TASK predicts that an O vacancy with 2 H added, near the interface between amorphous SiO2 and the amorphous InGaZnO4 beneath it (model 2) (z = 1.8 Å into amorphous SiO2, with z = 0 at interface 2) (remark: one site in one model; the same calculation in HSE06 missed its lab check) has a (+2/0) charge transition level above the a-InGaZnO4 VBM of 2.04 eV.
r2SCAN predicts that oxygen vacancy with incorporated nitrogen near the interface between amorphous Al2O3 and the amorphous InGaZnO4 beneath it (z = 0.2 Å into amorphous InGaZnO4, with z = 0 at interface 1) (remark: one site in one model; one charge is only metastable; the glass itself may hold the carrier; includes a wider rearrangement of the stack; the same calculation in HSE06 missed its lab check) has a (+2/+1) charge transition level above the a-InGaZnO4 VBM of 1.69 eV.